At the RPBE on r2SCAN geometries level, Au migration by the vacancy mechanism in NbN [P-6m2] (on N's site, paired with a vacancy of N) (remark: not checked against measurements; activation energies built on it missed their lab check) shows a migration barrier (within the (001) plane) of 3.20 eV, a upper bound on the migration barrier (in all three dimensions) of 3.83 eV and a top of the highest hop in which the guest moves (above the lowest guest-vacancy pair) of 1.34 eV.